Simulation summary

The neutral W(Ru) defect in hexagonal Ru1 W1 [No. 187] (supercell of 36 atoms) was studied in PBEsol, where its average nearest-neighbor outward relaxation at the defect site equals 0.025 Å and its displacement d_max of the most displaced host atom equals 0.040 Å.
Within PBEsol, orthorhombic Cl4 Cs1 K1 Pd1 [No. 74] is found to have a density of 3.077 g/cm^3, a ⟨d_NN⟩ of 2.581 Å, a length of lattice vector a of 8.826 Å, a b-axis lattice constant of 9.996 Å, a c-axis length of 10.28 Å and an avg. distance from Cs to its 8 NNs of 3.445 Å.
The neutral Va(Ta) defect in cubic Ba1 O3 Ta1 [No. 221] (supercell of 35 atoms) was studied in r2SCAN (remark: doubtful: the average over energy may be far from the value at the Fermi level itself, and can even change the other way), where its N(E) within ~0.4 eV of E_F equals 0.173 states/eV per atom.
The Sb(Si) defect (6-fold site) in rhombohedral ordered Ge₁.₅Si₁.₅N₄ [No. 166] (1 of 6 replaced) was studied in PBEsol (remark: doubtful), where its substitution energy equals 5.32 eV.
monoclinic Al4 Ba1 Ge4 Zr1 [No. 10] was studied in PBEsol, where its N(E) within ~0.4 eV of E_F equals 0.382 states/eV per atom.
Within PBE, trigonal In2 N1 P1 [No. 156] is found to have a N(E) within ~0.2 eV of E_F of 0.120 states/eV per atom.
Within PBEsol, rhombohedral ordered GeTe₀.₅Se₀.₅(112̄0) [No. 160] (8.1-Å-thick slab) is found to have a ⟨d_NN⟩ of 2.653 Å, a slab thickness d between the centres of the outermost atoms of 6.497 Å and a shortest interatomic distance d_min of 2.560 Å.
monoclinic Al4 Ni3(001) [No. 12] (13.5-Å-thick slab) was studied in vdW-DF-cx, where its N(E) within ~0.2 eV of E_F equals 0.524 states/eV per atom.
Within LDA, O3-type NaCrS2 [R-3m] is found to have a net magnetic moment μ of 0.75 μ_B/atom.
The neutral Va(Se) defect in Se1 Zn1 (32-atom simulation cell, Se-rich chemical potentials) was studied in PBEsol, where its formation energy E_f equals 3.59 eV.
Within PBE, rhombohedral As4 In5 N1(112̄0) [No. 160] (8.5-Å-thick slab) is found to have an EA of 4.42 eV.
The neutral Va(Ge) defect in orthorhombic Ge1 O4 Ti1 [No. 65] (supercell of 24 atoms) was studied in r2SCAN, where its total spin moment per cell equals 4 μB and its largest on-site spin moment equals 0.945 μB.